formula, case, functional, remark, result
bare Cu(111), "reaction [C6H6N]* + Si2Cl6 → Cl* + [C6H6N]Si(SiCl3)Cl2 at a full inhibitor layer of aniline (bound by aniline → C6H6N* + ½ H2; 5.4 per nm²), 1.48 nm² cell", r²SCAN+rVV10, "a surface atom is drawn up, over an unknown barrier; an inhibitor lifts off the surface, over an unknown barrier; an unconfirmed saddle", d(Si–N) of the reacting pair at the TS 2.90 Å; d(Si–Cl) of the reacting pair at the TS 2.07 Å; d(Cl–Cu) of the reacting pair at the TS 2.67 Å; d(N–Cu) of the reacting pair at the TS 1.87 Å
"amorphous Si2N2O with surface coverages of 1.7 nm⁻² for NH2, 3.4 nm⁻² for OH and 3.4 nm⁻² for NH", "reaction O-[C3H9Si]* + Hf(NMe2)4 → O-Hf(NMe2)3* + [C3H9Si]NMe2 (Hf(NMe2)4 = tetrakis(dimethylamido)hafnium) at a full inhibitor layer of (dimethylamino)trimethylsilane (bound by SiMe3(NMe2) + H* → SiC3H9* + C2H7N; 2.5 per nm²), lateral cell area: 1.18 nm²", r²SCAN+rVV10, an unconfirmed saddle; one patch of a glass that a learned potential made; the slab has a lower form, d(Si–N) of the reacting pair at the TS 2.53 Å; d(Hf–O) of the reacting pair at the TS 3.94 Å; d(Si–O) of the reacting pair at the TS 1.77 Å; d(Hf–N) of the reacting pair at the TS 2.15 Å
"hydroxylated wurtzite ZnO(0001), with 5.6 bridging OH per nm²", "reaction O-[C3H9Si]* + Hf(NMe2)4 → O-Hf(NMe2)3* + [C3H9Si]NMe2 (Hf(NMe2)4 = tetrakis(dimethylamido)hafnium) at a full inhibitor layer of (dimethylamino)trimethylsilane (bound by SiMe3(NMe2) + H* → SiC3H9* + C2H7N; 2.8 per nm²), less one molecule per cell,, 1.44 nm² cell", r²SCAN+rVV10, an unconfirmed saddle; the polar slab has an unscreened field, d(Si–N) of the reacting pair at the TS 1.89 Å; d(Hf–O) of the reacting pair at the TS 2.09 Å; d(Si–O) of the reacting pair at the TS 2.08 Å; d(Hf–N) of the reacting pair at the TS 2.30 Å
bare Mo(110), "reaction Si(NCO)4 → Si(NCO)3* + NCO* at a full inhibitor layer of butanethiol (bound by BuSH → C4H9S* + ½ H2; 5.9 per nm²), 1.54 nm² cell", r²SCAN+rVV10, "the inhibitors move aside, over an unknown barrier", d(Si–N) of the reacting pair at the TS 2.02 Å; d(N–Mo) of the reacting pair at the TS 2.30 Å
amorphous HfO2 with 6.7 OH per 100 Å² of surface, "reaction O-[C2H6ClSi]* + Hf(NMe2)4 → O-Hf(NMe2)3* + [C2H6ClSi]NMe2 (Hf(NMe2)4 = tetrakis(dimethylamido)hafnium) at a full inhibitor layer of dichlorodimethylsilane (bound by SiMe2Cl2 + H* → SiC2H6Cl* + HCl; 3.3 per nm²), less one molecule per cell,, lateral cell area: 1.19 nm²", r²SCAN+rVV10, an unconfirmed saddle; one patch of a glass that a learned potential made, d(Si–N) of the reacting pair at the TS 1.78 Å; d(Hf–O) of the reacting pair at the TS 2.10 Å; d(Si–O) of the reacting pair at the TS 2.45 Å; d(Hf–N) of the reacting pair at the TS 2.60 Å